DFT results

Compound & Symmetry & Theory & Heat of formation [eV/atom] \\
\hline
MgPtSn$_2$ & P3m1 & DFT (r2SCAN) & -0.49 \\
Mo$_3$TcO$_{11}$ & Cm & r²SCAN+U & -1.85 \\
Pd2HfTaSe6 & P-1 & r²SCAN+rVV10 & -0.88 \\
MgSc$_2$NbO$_5$N & P1 & DFT (r2SCAN) & -3.06 \\
CaFeCuAs$_2$ & I-4m2 & DFT (r2SCAN) & -0.58 \\
Sr$_2$TeO$_5$ & Pna2$_1$ & DFT (r2SCAN) & -2.33 \\
Cu$_5$FeRh$_6$O$_{13}$ & P3m1 & r²SCAN+U & -0.96 \\
Ru$_2$WO$_7$ & Cmmm & r²SCAN+rVV10 & -1.36 \\
ZnGa2SiS6 & Fdd2 & r²SCAN+rVV10 & -0.83 \\
Ba4CoFeN4 & P4/mmm & DFT (r2SCAN) & -0.55 \\
MgIrAs$_2$Se$_6$ & P2$_1$ & r²SCAN+rVV10 & -0.46 \\
Ta$_2$S$_5$ & C2/m & r²SCAN+rVV10 & -1.05 \\